First-principles data

## CrO6Ti2 (No. 136)
r²SCAN results
energy of formation: -2.89 eV per atom

## NbPbTiW (No. 139)
r²SCAN results
energy of formation: -0.02 eV per atom

## CuMg30BSe32 (P-43m)
HSEsol results
energy of formation: -1.31 eV per atom

## NiPSe (No. 198)
r²SCAN results
energy of formation: -0.32 eV per atom

## GaSe27Ta52 (No. 1)
r²SCAN+D4 results
energy of formation: -0.50 eV per atom

## Bi3Mg4Na4Rh (No. 12)
r²SCAN results
energy of formation: -0.35 eV per atom

## PdSSb (No. 29)
r²SCAN+rVV10 results
energy of formation: -0.43 eV per atom

## O24Pb4Pt3Sn5 (No. 3)
r²SCAN+rVV10 results
energy of formation: -1.31 eV per atom

## magnesium tin nitride (MgSnN2) (No. 141)
r²SCAN+rVV10 results
energy of formation: -0.50 eV per atom

## O5PtZn4 (No. 131)
r²SCAN results
energy of formation: -1.37 eV per atom

## SrNiO3 (Pnma)
r²SCAN+rVV10 results
energy of formation: -2.01 eV per atom

## In31MoSbSn16Te15 (No. 1)
r²SCAN+rVV10 results
energy of formation: -0.15 eV per atom

## AgAuO4Sc2 (No. 59)
r²SCAN results
energy of formation: -2.48 eV per atom

## ordered Co3Ge0.5Si0.5 (No. 166)
r²SCAN results
energy of formation: -0.13 eV per atom

## Fe3Ni3Te6Tl2 (No. 1)
r²SCAN results
energy of formation: -0.17 eV per atom

## AlGePt2 (No. 14)
GGA-PBEsol results
energy of formation: -0.75 eV per atom